Simulation summary

Within r2SCAN, manganese on the cobalt site (MnCo) in Fe2Co in No. 139 (1 in every 9 substituted) is found to have an energy of substitution of 1.04 eV.